We ran rSCAN on orthorhombic ordered Sn₀.₂₅Ge₀.₂₅Si₀.₅O₂ (space group Imm2, No. 44) ([010] axis strained by +1.5%, remaining dimensions unchanged) and found that its theoretical smallest valence-to-conduction band gap at the same k-point is 3.329 eV. When a sheet of ZrTiS6 (+1.5% biaxial strain in its plane) is calculated with GGA-PBEsol, the theoretical electronic band gap is 0.60 eV. We ran GFN1-xTB (tight binding) on trigonal In₂GaN₃ (space group P3m1, No. 156) and found that its VRH shear modulus G is 35.17 GPa, its E_VRH is 92.46 GPa, its elastic stiffness constant C11 is 130.6 GPa, its elastic stiffness constant C12 is 57.94 GPa, its elastic stiffness constant C13 is 55.66 GPa and its elastic stiffness constant C33 is 148.4 GPa. We ran PBE+D3(BJ) on monoclinic ordered WTiS₃.₅Se₀.₅ (space group Cm, No. 8) and found that its theoretical electronic band gap is 0.00 eV. We ran GGA-PBE on La3MnBi5 (space group P63/mcm) and found that its magnetic moment is 0.38 μB/atom. When Ru2NiSi6 (space group I4/mmm) is calculated with GGA-PBEsol, the formation energy from the elements is -0.39 eV atom⁻¹. We ran HSE06@PBE on tetragonal Rb₅F₄I (space group P4/mmm, No. 123) (at a pressure of 1.5 GPa) and found that its theoretical electronic band gap is 4.24 eV. When cubic rubidium lead triiodide is calculated with GGA-PBEsol (remark: without LO-TO splitting), the maximum zone-center phonon frequency (no LO-TO splitting) is 79 cm^-1. When zinc-blende AlP (space group F-43m) is calculated with PBEsol+D3(BJ), the theoretical smallest valence-to-conduction band gap at the same k-point is 3.319 eV. In the lab, it shows a smallest direct gap of 3.6 eV (cubic, 4.2 K, at Γ point). We ran GGA-PBEsol on monoclinic ordered Hf₀.₅Ti₀.₅Te₂ (space group Pc, No. 7) and found that its V/N is 26.3 A^3/atom. When rhombohedral In₅Cl₉ (space group R3̄c, No. 167) (biaxially strained by +2.4% in the (0001) plane, cell otherwise fixed) is calculated with GGA-PBEsol, the electron effective mass m* is 0.63 m0. We ran MS2 on a sheet of Mo4Se7S (-1% biaxial strain in its plane) (remark: doubtful) and found that its EA is 3.75 eV.